First-principles data

Crystal  System  Theory  Remark  Result
bare monoclinic HfO2(-111)  C atom (bonded to 3 H and N; one of 4 alike) of intact adsorbed SiMe2(NMe2)2, coverage 0.76 per nm²  HSE06 ΔSCF on r²SCAN+rVV10 geometries  not checked against measurements; at best metastable, as a reacted form is lower  C 1s core-level binding energy minus that of C bonded to 3 H and one N in SiMe2(NMe2)2(g) 0.04 eV
Ru(0001) fully covered with fcc-site H  C atom (in a molecule with no bond to the surface; bonded to H, O and 2 C) of intact adsorbed AlMe2(OiPr), coverage = 0.99/nm2  RPBE ΔSCF on r²SCAN+rVV10 geometries  not checked against measurements; at best metastable, as a reacted form is lower  core-level C 1s binding-energy shift (relative to C bonded to H, O and 2 C in gaseous AlMe2(OiPr), after adding the adsorbate-free surface's work function) -1.68 eV